Simulation summary

Within r²SCAN+rVV10, AgCl (space group Pm-3m) is found to have a formation energy of -0.57 eV/atom. In the lab, AgCl (Fm-3m) shows a formation enthalpy of -127.07 kJ/mol (298.15 K).
Within DFT-HSE06, LiLa3Ti2O9 (space group P2_1/c, monoclinic) is found to have a formation energy of -3.37 eV/atom.
Ru4Ga2Al2Si3 (space group Pcca) was studied in DFT-r2SCAN, where its formation energy equals -0.56 eV/atom.
GaTaN2 (space group R3m, rhombohedral) was studied in DFT-HSE06, where its formation energy equals -0.59 eV/atom.
LiMg4Cu4Ge4 (space group Pmm2, orthorhombic) was studied in r²SCAN+rVV10, where its formation energy equals -0.18 eV/atom.
Bi2Hg4TaF12 (space group P1, triclinic) was studied in r²SCAN+rVV10, where its formation energy equals -2.35 eV/atom.
Within r²SCAN0, CsYHf2O6 (space group P-31m, trigonal) is found to have a formation energy of -3.45 eV/atom.
Within r²SCAN+rVV10, Cd2GeTe4 (space group I-4, tetragonal) is found to have a formation energy of -0.31 eV/atom.
Mo7N6 (space group R-3m, rhombohedral) was studied in DFT-r2SCAN, where its formation energy equals -0.47 eV/atom.
Within r²SCAN+U, corundum-type Co4Nb2O9 is found to have a formation energy of -2.09 eV/atom.
wurtzite zinc oxide was studied in DFT-HSE06, where its formation energy equals -1.54 eV/atom. In the lab, it shows a formation enthalpy of -348.28 kJ/mol (zincite, 298 K).
TmZnGa (space group P6_3mc, hexagonal) was studied in DFT-r2SCAN, where its formation energy equals -0.67 eV/atom.
Zr3S4 (space group Amm2, orthorhombic) (no spin) was studied in DFT-r2SCAN, where its formation energy equals -1.84 eV/atom.
calciborite (calcium metaborate) was studied in DFT-r2SCAN, where its formation energy equals -2.94 eV/atom. When CaB2O4 (Pbcn) is measured, the formation enthalpy is -2030.9 kJ/mol (single crystal, 298 K).
Cu2Ag2Sn (space group P2_1/m, monoclinic) was studied in r²SCAN+rVV10, where its formation energy equals 0.08 eV/atom.
Li3CuZn2Ge2 (space group P-4m2, tetragonal) was studied in DFT-r2SCAN, where its formation energy equals -0.22 eV/atom.